First-principles data

With DFT-PBEsol, we obtain for the (112̄0) surface plane of Ti₃Se₄ (space group P6₃/m, #176) a specific surface energy of 0.8 J/m2.
Calculations on the (111) surface of Hf6Ni16Ge7 (space group Fm-3m) (no spin) with DFT-r2SCAN yield a specific surface energy of 2.2 J/m2.
With DFT-r2SCAN, we obtain for the (1 1 1) surface plane of Ti₃AlO (space group Pm3̄m, #221) a specific surface energy of 1.7 J/m2.
Calculations on the (0 1 0) surface plane of CuCrO₄ (space group Cmcm, #63) with DFT-r2SCAN yield a specific surface energy of 0.3 J/m2.
With DFT-r2SCAN, we obtain for the (1 1 0) surface plane of ordered LiBa₀.₅Sr₀.₅H₃ (space group P4/mmm, #123) a specific surface energy of 0.6 J/m2.
With DFT-r2SCAN, we obtain for the (2 2 1) surface plane of Co₃Ir₅ (space group C2/c, #15) a specific surface energy of 2.5 J/m2.
Calculations on the (1 1 0) surface plane of ZrMoN (space group P4/nmm, #129) with DFT (LDA) yield a specific surface energy of 2.3 J/m2.
Calculations on the (0 1 0) surface plane of LaMg₃Mn₂O₈ (space group Amm2, #38) with DFT-r2SCAN (remark: perhaps lowered by a distortion) yield a specific surface energy of 1.4 J/m2.
With DFT-r2SCAN, we obtain for the (0 1 2) surface plane of BaSr₂RhO₅ (space group Immm, #71) a specific surface energy of 1.1 J/m2.
Calculations on the (0001) surface plane of Sn₂O₃ (space group R3̄, #148) with DFT-r2SCAN yield a specific surface energy of 0.0 J/m2.
Calculations on the (001) surface of MnFe (space group Pmma) with DFT-r2SCAN yield a specific surface energy of 1.7 J/m2.
Calculations on the (1 0 0) surface plane of BaPdGe₃ (space group I4mm, #107) with DFT-r2SCAN yield a specific surface energy of 0.7 J/m2.